Calculated properties

- MoRu<sub>2</sub>Co(11-20) [P-6m2, No. 187], t<sub>film</sub> = 6.7 Å: r2SCAN meta-GGA mean nearest-neighbour distance 2.499 Å, slab thickness d between the centres of the outermost atoms 5.473 Å, closest atom–atom distance 2.334 Å
- Mg<sub>5</sub>Zn(11-20) [P-6m2, No. 187], t<sub>film</sub> = 7.8 Å: r2SCAN meta-GGA mean nearest-neighbour distance 2.909 Å, slab thickness d between the centres of the outermost atoms 6.277 Å, closest atom–atom distance 2.575 Å
- IrIn<sub>2</sub>(101) [I4/mcm, No. 140], t<sub>film</sub> = 4.3 Å: r2SCAN meta-GGA mean nearest-neighbour distance 2.648 Å, slab thickness d between the centres of the outermost atoms 2.620 Å, closest atom–atom distance 2.598 Å
- MgSnSi<sub>2</sub>O<sub>6</sub> [R3, No. 146], two-dimensional crystal, thickness 1 layer: HSE06+D3 mean nearest-neighbour distance 1.823 Å, distance between the outermost atomic planes 3.583 Å, cell parameter a 4.744 Å
- Y3Cu2Zn4 [C2/m], (001) surface, 7.6 Å film: r2SCAN meta-GGA mean nearest-neighbour distance 2.641 Å, slab thickness d between the centres of the outermost atoms 5.765 Å, closest atom–atom distance 2.463 Å
- Cu<sub>4</sub>As(101) [I4/m, No. 87], t<sub>film</sub> = 9.3 Å: DFT (PBEsol) mean nearest-neighbour distance 2.437 Å, slab thickness d between the centres of the outermost atoms 8.067 Å, closest atom–atom distance 2.351 Å
- SrCu2Se2 [P-3m1], (11-20) surface, 6.2 Å film: HSE06 hybrid DFT mean nearest-neighbour distance 2.545 Å, slab thickness d between the centres of the outermost atoms 4.337 Å, closest atom–atom distance 2.396 Å
- VGa<sub>3</sub>(100) [I4/mmm, No. 139], t<sub>film</sub> = 7.4 Å: r2SCAN meta-GGA mean nearest-neighbour distance 2.609 Å, slab thickness d between the centres of the outermost atoms 5.815 Å, closest atom–atom distance 2.538 Å
- Ti<sub>5</sub>Sb(010) [Cmmm, No. 65], t<sub>film</sub> = 19.5 Å: r2SCAN meta-GGA mean nearest-neighbour distance 2.834 Å, slab thickness d between the centres of the outermost atoms 17.38 Å, closest atom–atom distance 2.819 Å
- SrAuIn(010) [Pnma, No. 62], t<sub>film</sub> = 4.7 Å: r2SCAN meta-GGA mean nearest-neighbour distance 2.884 Å, slab thickness d between the centres of the outermost atoms 2.898 Å, closest atom–atom distance 2.759 Å
- ScZrZn2, (010) film, about 14 Å thick ({110} on the underlying cubic axes), with Lu for the outermost Sc: DFT (PBEsol) mean nearest-neighbour distance 2.809 Å, distance between the outermost atomic planes 12.06 Å, shortest interatomic distance between a substituted site and the remainder of the film 2.961 Å
- ilmenite-type MgTiO<sub>3</sub>(10-11), t<sub>film</sub> = 16.7 Å: HSE06 hybrid DFT mean nearest-neighbour distance 1.873 Å, slab thickness d between the centres of the outermost atoms 16.06 Å, closest atom–atom distance 1.728 Å
- TlInSe(100) [C2/m, No. 12], t<sub>film</sub> = 10.8 Å: r2SCAN meta-GGA mean nearest-neighbour distance 2.980 Å, slab thickness d between the centres of the outermost atoms 8.889 Å, closest atom–atom distance 2.883 Å
- Rh<sub>2</sub>O<sub>3</sub>(II), (010) face, t<sub>film</sub> = 5.2 Å: r2SCAN meta-GGA mean nearest-neighbour distance 1.960 Å, slab thickness d between the centres of the outermost atoms 4.438 Å, closest atom–atom distance 1.869 Å
- HfCoSi<sub>3</sub>(100) [Cmmm, No. 65], t<sub>film</sub> = 3.8 Å: r2SCAN meta-GGA mean nearest-neighbour distance 2.365 Å, slab thickness d between the centres of the outermost atoms 2.731 Å, closest atom–atom distance 2.260 Å
- La<sub>2</sub>FePdO<sub>6</sub>(11-20) [R-3, No. 148], t<sub>film</sub> = 11.3 Å: r2SCAN meta-GGA (remark: not the ground state) mean nearest-neighbour distance 2.020 Å, slab thickness d between the centres of the outermost atoms 10.59 Å, closest atom–atom distance 1.789 Å
- YHfSb [P4/nmm], (100) surface, 8.5 Å film: r2SCAN meta-GGA mean nearest-neighbour distance 3.050 Å, slab thickness d between the centres of the outermost atoms 6.666 Å, closest atom–atom distance 2.999 Å
- Na2AgCl3 [Immm], (100) surface, 7.9 Å film: HSE06 hybrid DFT mean nearest-neighbour distance 2.661 Å, slab thickness d between the centres of the outermost atoms 6.130 Å, closest atom–atom distance 2.609 Å
- K<sub>2</sub>PdF<sub>4</sub>(110) [C2/m, No. 12], t<sub>film</sub> = 10.0 Å: HSE06 hybrid DFT mean nearest-neighbour distance 2.152 Å, slab thickness d between the centres of the outermost atoms 8.786 Å, closest atom–atom distance 1.951 Å
- TaSn<sub>2</sub>(0001) [P6<sub>2</sub>22, No. 180], t<sub>film</sub> = 9.8 Å: r2SCAN meta-GGA mean nearest-neighbour distance 2.827 Å, slab thickness d between the centres of the outermost atoms 7.881 Å, closest atom–atom distance 2.746 Å
- Y<sub>5</sub>HfN<sub>6</sub>(010) [C2/m, No. 12], t<sub>film</sub> = 5.1 Å: r2SCAN meta-GGA mean nearest-neighbour distance 2.295 Å, slab thickness d between the centres of the outermost atoms 3.305 Å, closest atom–atom distance 2.200 Å
- Cs<sub>2</sub>SeCl<sub>6</sub>(110) [Fm-3m, No. 225], t<sub>film</sub> = 10.9 Å: HSE06 hybrid DFT mean nearest-neighbour distance 2.663 Å, slab thickness d between the centres of the outermost atoms 10.79 Å, closest atom–atom distance 2.339 Å
- RbFeO<sub>6</sub>I(11-20) [P312, No. 149], t<sub>film</sub> = 5.0 Å: r2SCAN meta-GGA mean nearest-neighbour distance 1.887 Å, slab thickness d between the centres of the outermost atoms 5.070 Å, closest atom–atom distance 1.626 Å
- CsKS(100) [P4/nmm, No. 129], t<sub>film</sub> = 7.6 Å: HSE06 hybrid DFT mean nearest-neighbour distance 3.138 Å, slab thickness d between the centres of the outermost atoms 6.516 Å, closest atom–atom distance 2.956 Å
- W<sub>3</sub>Si<sub>4</sub>(100) [I4/mmm, No. 139], t<sub>film</sub> = 7.9 Å: r2SCAN meta-GGA mean nearest-neighbour distance 2.549 Å, slab thickness d between the centres of the outermost atoms 6.402 Å, closest atom–atom distance 2.505 Å
- Ag<sub>2</sub>HgGeSSe<sub>3</sub>(010) [Cm, No. 8], t<sub>film</sub> = 12.4 Å: HSE06 hybrid DFT mean nearest-neighbour distance 2.404 Å, slab thickness d between the centres of the outermost atoms 12.41 Å, closest atom–atom distance 2.237 Å
- Sc<sub>4</sub>CoSb(001) [C2/c, No. 15], t<sub>film</sub> = 12.6 Å: r2SCAN meta-GGA mean nearest-neighbour distance 2.611 Å, slab thickness d between the centres of the outermost atoms 11.84 Å, closest atom–atom distance 2.398 Å
- NaVF<sub>4</sub>(001) [P2<sub>1</sub>/c, No. 14], t<sub>film</sub> = 3.7 Å: HSE06 hybrid DFT mean nearest-neighbour distance 1.907 Å, slab thickness d between the centres of the outermost atoms 3.112 Å, closest atom–atom distance 1.814 Å
- Sr<sub>2</sub>NiGe(11-20) [R3m, No. 160], t<sub>film</sub> = 4.2 Å: r2SCAN meta-GGA mean nearest-neighbour distance 2.590 Å, slab thickness d between the centres of the outermost atoms 2.404 Å, closest atom–atom distance 2.287 Å
- WMoS2Se2 [C2/m], sheet, 1 layer: HSE06+D3 mean nearest-neighbour distance 2.429 Å, distance between the outermost atomic planes 3.215 Å, cell parameter a 3.204 Å, lattice constant b 5.549 Å
- Ca<sub>2</sub>Ru<sub>3</sub>O<sub>8</sub>(110) [C2/m, No. 12], t<sub>film</sub> = 14.9 Å: r2SCAN meta-GGA mean nearest-neighbour distance 2.001 Å, slab thickness d between the centres of the outermost atoms 14.14 Å, closest atom–atom distance 1.760 Å
- Sc4FeRh3 [I4/mmm], (100) surface, 6.7 Å film: DFT (PBEsol) mean nearest-neighbour distance 2.668 Å, slab thickness d between the centres of the outermost atoms 4.582 Å, closest atom–atom distance 2.588 Å